First-principles data

Li5PaO5 [No. 12]
functional: r2SCAN shifted to the HSE06 gap
photon energy hν at the 1 per micron onset of direct absorption: 5.24 eV
theoretical energy difference ΔE (absorption onset minus band gap): 0.25 eV
photon energy hν at the 10 per micron onset of direct absorption: 6.04 eV
direct contribution to the absorption coefficient at 589 nm: 0.00 per μm
ideal solar cell efficiency for a 0.5 μm thick absorber with direct absorption only: 0.0 %

C10H14O3S2 [No. 4]
functional: r2SCAN+rVV10 shifted to the HSE06 gap
photon energy hν at the 1 per micron onset of direct absorption: 3.81 eV
theoretical energy difference ΔE (absorption onset minus band gap): 0.18 eV
photon energy hν at the 10 per micron onset of direct absorption: 3.92 eV
direct contribution to the absorption coefficient at 589 nm: 0.00 per μm
ideal solar cell efficiency for a 0.5 μm thick absorber with direct absorption only: 0.2 %

La2Ga4O9 [Pbam]
functional: r2SCAN shifted to the HSE06 gap
photon energy hν at the 1 per micron onset of direct absorption: 4.59 eV
theoretical energy difference ΔE (absorption onset minus band gap): 0.09 eV
photon energy hν at the 10 per micron onset of direct absorption: 5.40 eV
direct contribution to the absorption coefficient at 589 nm: 0.00 per μm
ideal solar cell efficiency for a 0.5 μm thick absorber with direct absorption only: 0.0 %

Na2Pb2(CO3)3 [Amm2]
functional: r2SCAN shifted to the HSE06 gap
photon energy hν at the 1 per micron onset of direct absorption: 5.39 eV
theoretical energy difference ΔE (absorption onset minus band gap): 0.53 eV
photon energy hν at the 10 per micron onset of direct absorption: 5.62 eV
direct contribution to the absorption coefficient at 589 nm: 0.00 per μm
ideal solar cell efficiency for a 0.5 μm thick absorber with direct absorption only: 0.0 %

BaYFeO4 [No. 62]
functional: r2SCAN+U shifted to the HSE06 gap
photon energy hν at the 1 per micron onset of direct absorption: 3.70 eV
theoretical energy difference ΔE (absorption onset minus band gap): 0.07 eV
photon energy hν at the 10 per micron onset of direct absorption: 4.03 eV
direct contribution to the absorption coefficient at 589 nm: 0.00 per μm
ideal solar cell efficiency for a 0.5 μm thick absorber with direct absorption only: 0.5 %

AgPb2Cl5 [No. 15]
functional: r2SCAN shifted to the HSE06 gap + spin-orbit coupling
photon energy hν at the 1 per micron onset of direct absorption: 3.16 eV
theoretical energy difference ΔE (absorption onset minus band gap): 0.27 eV
photon energy hν at the 10 per micron onset of direct absorption: 4.13 eV
direct contribution to the absorption coefficient at 589 nm: 0.00 per μm
ideal solar cell efficiency for a 0.5 μm thick absorber with direct absorption only: 3.4 %

Sr3In2(SeO3)6 [No. 167]
functional: r2SCAN shifted to the HSE06 gap
photon energy hν at the 1 per micron onset of direct absorption: 5.39 eV
theoretical energy difference ΔE (absorption onset minus band gap): 0.07 eV
photon energy hν at the 10 per micron onset of direct absorption: 6.13 eV
direct contribution to the absorption coefficient at 589 nm: 0.00 per μm
ideal solar cell efficiency for a 0.5 μm thick absorber with direct absorption only: 0.0 %

hcp krypton
functional: r2SCAN+rVV10 shifted to the HSE06 gap
photon energy hν at the 1 per micron onset of direct absorption: 8.69 eV
theoretical energy difference ΔE (absorption onset minus band gap): 0.01 eV
photon energy hν at the 10 per micron onset of direct absorption: 9.25 eV
direct contribution to the absorption coefficient at 589 nm: 0.00 per μm
ideal solar cell efficiency for a 0.5 μm thick absorber with direct absorption only: 0.0 %

BaB4Se7 [No. 31]
functional: r2SCAN shifted to the HSE06 gap
photon energy hν at the 1 per micron onset of direct absorption: 3.38 eV
theoretical energy difference ΔE (absorption onset minus band gap): 0.31 eV
photon energy hν at the 10 per micron onset of direct absorption: 3.69 eV
direct contribution to the absorption coefficient at 589 nm: 0.00 per μm
ideal solar cell efficiency for a 0.5 μm thick absorber with direct absorption only: 1.9 %

Sr2Ti6O11N2 [No. 8]
functional: r2SCAN shifted to the HSE06 gap
photon energy hν at the 1 per micron onset of direct absorption: 3.11 eV
theoretical energy difference ΔE (absorption onset minus band gap): 0.01 eV
photon energy hν at the 10 per micron onset of direct absorption: 3.63 eV
direct contribution to the absorption coefficient at 589 nm: 0.00 per μm
ideal solar cell efficiency for a 0.5 μm thick absorber with direct absorption only: 3.3 %

Cu2(AsO4)Cl [P21/m]
functional: r2SCAN shifted to the HSE06 gap
photon energy hν at the 1 per micron onset of direct absorption: 3.66 eV
theoretical energy difference ΔE (absorption onset minus band gap): 0.48 eV
photon energy hν at the 10 per micron onset of direct absorption: 3.79 eV
direct contribution to the absorption coefficient at 589 nm: 0.00 per μm
ideal solar cell efficiency for a 0.5 μm thick absorber with direct absorption only: 1.2 %

CsLaTiS4 [P21/m]
functional: r2SCAN+rVV10 shifted to the HSE06 gap
photon energy hν at the 1 per micron onset of direct absorption: 3.40 eV
theoretical energy difference ΔE (absorption onset minus band gap): 0.19 eV
photon energy hν at the 10 per micron onset of direct absorption: 3.57 eV
direct contribution to the absorption coefficient at 589 nm: 0.00 per μm
ideal solar cell efficiency for a 0.5 μm thick absorber with direct absorption only: 1.7 %